Task: estimate the PBE result for S on the As site (site 2 of 2) in In<sub>4</sub>Ga<sub>2</sub>PNAs<sub>4</sub> (space group C222, no. 21) (x_S = 12.5%).
Answer: a-axis lattice constant 5.798 Å, b lattice parameter 17.42 Å, unit-cell parameter c 5.827 Å, doped-site bond distance d<sub>avg</sub>, averaged over the 4 nearest neighbours 2.586 Å and change in average atomic volume 0.070 %

Task: estimate the r2SCAN result for Zr substituting for Th in ThOs2B2 (space group Fddd) (1 in 6).
Answer: a-axis lattice constant 6.617 Å, b lattice parameter 9.010 Å, unit-cell parameter c 10.04 Å, doped-site bond distance d<sub>avg</sub>, averaged over the 10 nearest neighbours 2.968 Å and change in average atomic volume -1.336 %

Task: estimate the PBEsol result for Cd2MgS3 (space group P3m1).
Answer: a-axis lattice constant 4.086 Å and unit-cell parameter c 9.974 Å

Q: What does r2SCAN+D3(BJ) give for Al<sub>2</sub>TeSe (space group P3m1, no. 156)?
A: The a-axis lattice constant is 3.915 Å and the unit-cell parameter c is 16.84 Å.

Task: estimate the PBE result for HfTaNbC3 (space group I4mm).
Answer: a-axis lattice constant 3.206 Å and unit-cell parameter c 13.58 Å

Q: What does PBEsol give for Cl on the O site in alumina (space group R-3, no. 148) (1/24 substitution)?
A: The a-axis lattice constant is 4.904 Å, the unit-cell parameter c is 13.72 Å, the doped-site bond distance d<sub>avg</sub>, averaged over the 4 nearest neighbours is 2.360 Å and the change in average atomic volume is 5.333 %.

Task: estimate the r2SCAN result for Ge on the Sb site (site 2 of 2) in In<sub>3</sub>PSb<sub>2</sub> (space group P3m1, no. 156) (x_Ge = 12.5%).
Answer: a-axis lattice constant 4.437 Å, unit-cell parameter c 11.03 Å, doped-site bond distance d<sub>avg</sub>, averaged over the 4 nearest neighbours 2.616 Å and change in average atomic volume -1.960 %

Task: estimate the PBE result for HgZnSTe (space group R3m, no. 160).
Answer: a-axis lattice constant 4.309 Å and unit-cell parameter c 20.91 Å

Q: What does PBE give for Al on the Ge site (site 2 of 2) in Ge<sub>3</sub>SiO<sub>8</sub> (space group P2/m, no. 10) (x_Al = 16.7%)?
A: The a-axis lattice constant is 4.417 Å, the b lattice parameter is 2.849 Å, the unit-cell parameter c is 8.848 Å, the doped-site bond distance d<sub>avg</sub>, averaged over the 6 nearest neighbours is 1.903 Å and the change in average atomic volume is -0.418 %.

Q: What does PBEsol give for Sn on the Al site (next to 4 Co and 4 Ni) in IrCo<sub>2</sub>Ni<sub>2</sub>Al<sub>5</sub> (space group R3m, no. 160) (x_Sn = 5%)?
A: The a-axis lattice constant is 4.096 Å, the unit-cell parameter c is 25.09 Å, the doped-site bond distance d<sub>avg</sub>, averaged over the 8 nearest neighbours is 2.562 Å and the change in average atomic volume is 1.353 %.

Task: estimate the PBE result for Mo on the Cr site in NbCrN (space group P4/nmm, no. 129) (1/8 substitution).
Answer: a-axis lattice constant 3.033 Å, unit-cell parameter c 7.433 Å, mean separation between the doped site and its nearest neighbour (NN) 2.131 Å and change in average atomic volume 1.463 %

Task: estimate the PBE result for CaFCl (space group Pmmn) (under +1.2% of biaxial strain in the (100) plane).
Answer: a-axis lattice constant 3.878 Å, b lattice parameter 3.952 Å and unit-cell parameter c 7.042 Å